Computed values

According to r2SCAN with semicore states, an O atom (bonded to 3 Ga at 1.85 to 2.00 Å) in amorphous form of Ga$_2$O$_3$ (defect-free, melt-quenched sample 2) (remark: such values missed their lab check; a learned potential made the glass) has a quadrupole coupling C_Q of ¹⁷O of 4.79 MHz.
At the r2SCAN meta-GGA level, an O atom (bonded to 3 In; to 3 In and 1 Zn without the defect; 1.67 Å from the defect) at interstitial H (charge +1; as a hydroxyl; nearest metals Zn at 2.2 Å, Ga at 2.4 Å, In at 2.5 Å, In at 2.8 Å and In at 2.9 Å) in amorphous In-Ga-Zn oxide (In:Ga:Zn = 5:1:3) (remark: such values missed their lab check; a learned potential made the glass) shows a quadrupole coupling C_Q of ¹⁷O of 3.78 MHz and a field-gradient asymmetry η of 0.71.
At the LAK on r2SCAN geometries level, an O atom (bonded to 1 In and 2 Zn; 3.00 Å from the defect) at an O vacancy (charge +2; the missing O was bonded to 1 In and 2 Ga; nearest metals Ga at 1.9 Å, Ga at 2.0 Å, In at 2.6 Å, In at 3.0 Å and Zn at 3.5 Å) in low-density amorphous InGaZnO$_4$ (5.24 g/cm³) (remark: such values missed their lab check; a learned potential made the glass) shows a quadrupole coupling C_Q of ¹⁷O of 5.22 MHz.
At the r2SCAN with semicore states level, an O atom (bonded to 3 In at 2.23 to 2.25 Å) in amorphous form of In$_2$O$_3$ (defect-free, melt-quenched sample 4) (remark: such values missed their lab check; a learned potential made the glass) shows a quadrupole coupling C_Q of ¹⁷O of 2.96 MHz.
At the HSE06 on r2SCAN geometries level, an O atom (bonded to 2 Ga and 1 Zn; to 1 In, 2 Ga and 1 Zn without the defect; 3.71 Å from the defect) at interstitial H (charge -1; as a hydroxyl; nearest metals Ga at 2.3 Å, Zn at 2.3 Å, In at 2.6 Å, Ga at 2.8 Å and Ga at 3.0 Å) in amorphous In-Ga-Zn-O (In:Ga:Zn = 1:2:1) (remark: such values missed their lab check; a learned potential made the glass; it may ionize in a larger cell; metals trap two of the electrons, and in HSE06 such forms are almost never as stable as charge +1) shows a quadrupole coupling C_Q of ¹⁷O of -4.12 MHz.
At the LAK on r2SCAN geometries level, an O atom (bonded to 2 In and 1 Zn; 3.09 Å from the defect) at an O vacancy holding one H (charge +1; as H on metal; the missing O was bonded to 2 In and 2 Zn; nearest metals Zn at 1.9 Å, In at 2.1 Å, In at 2.5 Å, Zn at 3.0 Å and Ga at 3.4 Å) in amorphous In-Ga-Zn-O (In:Ga:Zn = 1:1:2) (remark: such values missed their lab check; a learned potential made the glass) shows a quadrupole coupling C_Q of ¹⁷O of 5.07 MHz.
According to HSE06 on r2SCAN geometries, an O atom (bonded to 3 In; 2.88 Å from the defect) at an O vacancy (charge +2; the missing O was bonded to 3 In and 1 Zn; nearest metals In at 2.4 Å, Zn at 2.5 Å, In at 2.6 Å, In at 2.6 Å and In at 3.4 Å) in amorphous In-Ga-Zn-O (In:Ga:Zn = 2:1:1) (remark: such values missed their lab check; a learned potential made the glass) has a quadrupole coupling C_Q of ¹⁷O of 6.76 MHz.
At the r2SCAN meta-GGA level, an O atom (bonded to 3 In and 1 Zn; 2.63 Å from the defect) at an O vacancy holding two H (charge 0; as two H on metals; the missing O was bonded to 4 In and 1 Zn; nearest metals Zn at 1.7 Å, In at 2.4 Å, In at 2.6 Å, In at 2.7 Å and In at 2.7 Å) in indium zinc oxide (amorphous, 5 In per 1 Zn) (remark: such values missed their lab check; a learned potential made the glass) shows a quadrupole coupling C_Q of ¹⁷O of -1.61 MHz and a field-gradient asymmetry η of 0.87.